Calculated properties

monoclinic Pb3GeSi14C2 (space group Pm)
functional: PET-MAD-S 1.6 (machine-learned potential)
bulk modulus B0: 77 GPa

tetragonal Ag2CuTaTe4 (space group P-42m)
functional: PBEsol
bulk modulus B0: 26 GPa

Ba3Nb2CrO9 (space group P-3m1)
functional: SevenNet-0 (machine-learned potential)
bulk modulus B0: 116 GPa

tetragonal SrCuIn3 (space group I4mm)
functional: PBEsol
bulk modulus B0: 54 GPa